{"compound": "Zn3MgTe4", "space_group": "P3m1", "system": "(11-20)-oriented surface, thickness t = 10.8 Å", "method": "HSE06 hybrid DFT", "electron affinity [eV]": 3.07}
{"compound": "HgNaSe", "space_group": "C2/m", "system": "(010)-oriented surface, thickness t = 5.4 Å", "method": "HSE06 hybrid DFT", "electron affinity [eV]": 2.52}
{"compound": "SnRa2", "space_group": "Fm-3m", "system": "(111)-oriented surface, thickness t = 4.9 Å", "method": "r2SCAN meta-GGA", "electron affinity [eV]": 2.00}
{"compound": "NbOBr2", "space_group": "P-1", "system": "nanosheet, N = 2 layers", "method": "HSE06+D3(BJ)", "electron affinity [eV]": 4.60}
{"compound": "Al3In2P4Sb", "space_group": "R3m", "system": "(11-20)-oriented surface, thickness t = 8.2 Å", "method": "DFT-LDA", "electron affinity [eV]": 4.15}
{"compound": "Al4PAsSb2", "space_group": "P3m1", "system": "(11-20)-oriented surface, thickness t = 10.3 Å", "method": "DFT (PBEsol)", "electron affinity [eV]": 4.00}
{"compound": "AlInSe2", "space_group": "C2/c", "system": "(010)-oriented surface, thickness t = 12.1 Å", "method": "HSE06 hybrid DFT", "electron affinity [eV]": 5.03}
{"compound": "BiTlNaRb", "system": "thin film exposing the (11-20) face, approximately 11 Å thick, indexed in the unit cell of the ordered structure", "method": "HSE12s", "electron affinity [eV]": 2.22}
{"compound": "TlOCl", "system": "sulfur at the chlorine position (S(Cl)) in a sheet, substituted fraction x = 1/8", "method": "r2SCAN meta-GGA", "remark": "doubtful", "electron affinity [eV]": 6.70}
{"compound": "B2NP", "space_group": "P-4m2", "system": "(100) surface, 7.2 Å film", "method": "TPSS", "electron affinity [eV]": 4.71}
{"compound": "Te2Se", "space_group": "P6_3mc", "system": "nanosheet, N = 2 layers", "method": "rVV10", "remark": "doubtful", "electron affinity [eV]": 5.51}
{"compound": "USb2O6", "space_group": "C2/m", "system": "nanosheet, N = 2 layers", "method": "DFT-LDA", "electron affinity [eV]": 4.52}
{"compound": "CuAuCs2Se2", "space_group": "C2/m", "system": "(010)-oriented surface, thickness t = 5.4 Å", "method": "HSE06 hybrid DFT", "electron affinity [eV]": 0.70}
{"compound": "Tl2Li3Br5", "space_group": "C2/m", "system": "(010)-oriented surface, thickness t = 8.3 Å", "method": "DFT (PBEsol)", "electron affinity [eV]": 2.66}
{"compound": "Sn2PbTe3", "space_group": "Immm", "system": "(100)-oriented surface, thickness t = 4.5 Å", "method": "N12", "electron affinity [eV]": 3.35}
{"compound": "SrH4N2", "space_group": "I4_1/amd", "system": "(001)-oriented surface, thickness t = 10.9 Å", "method": "r2SCAN meta-GGA", "electron affinity [eV]": 1.46}